DFT results

AlAuZr2 (Pmmm) by DFT (r2SCAN) → unsigned quadrupole coupling constant (QCC) of Au 252 MHz, highest NQR transition frequency for Au 143 MHz
ZnAuBaGe2 (I-4m2) by DFT (r2SCAN) → unsigned quadrupole coupling constant (QCC) of Au 99.4 MHz, highest NQR transition frequency for Au 49.7 MHz
ZnAuAg6Ba2 (C2/m) by DFT (r2SCAN) → unsigned quadrupole coupling constant (QCC) of Au 388 MHz, highest NQR transition frequency for Au 196 MHz
IrMgAsO6 (P-31c) by DFT (r2SCAN) → unsigned quadrupole coupling constant (QCC) of Ir 119 MHz, highest NQR transition frequency for Ir 59.3 MHz
Sn2Al3AuLa3 (P-62m) by DFT (r2SCAN) → unsigned quadrupole coupling constant (QCC) of Au 74.0 MHz, highest NQR transition frequency for Au 37.0 MHz
Zn6Au2Ca (P4/mmm) by DFT (r2SCAN) → unsigned quadrupole coupling constant (QCC) of Au 235 MHz, highest NQR transition frequency for Au 118 MHz
PtIr2Ti (P4/mmm) by DFT (r2SCAN) → unsigned quadrupole coupling constant (QCC) of Ir 109 MHz, highest NQR transition frequency for Ir 58.3 MHz, Vzz at the Pt nucleus -2.46 ×10²¹ V/m², quadrupole asymmetry parameter for platinum 0.00
HgPd6Ti (P4/mmm) by DFT (r2SCAN) → unsigned quadrupole coupling constant (QCC) of Hg 51.4 MHz, highest NQR transition frequency for Hg 25.7 MHz